Calculated properties

Task: estimate the PBEsol result for tetragonal Ca1 O6 Pb1 Ti2 [#99].
Answer: formation energy -2.79 eV per atom

Q: What does BEEF-vdW give for tetragonal Cr1 Ni9 Sc2 [#123]?
A: The density of states within about 0.4 eV of the Fermi level is 1.006 states/eV per atom, the spin polarisation near the Fermi level is 33.66 % and the largest spin moment on one atom is 1.722 μB.

Task: estimate the HSE06@PBE result for hexagonal magnesium sulfide [#186].
Answer: calculated band gap 4.50 eV

Q: What does MACE-MPA-0 (machine-learned potential) give for tetragonal Nb1 O5 Ta1 [#129]?
A: The elastic constant C44 is 35.91 GPa, the Poisson's ratio (Hill average) is 0.321, the longitudinal speed of sound in a polycrystal is 5.043 km/s, the transverse speed of sound in a polycrystal is 2.588 km/s and the elastic Debye temperature is 352.5 K.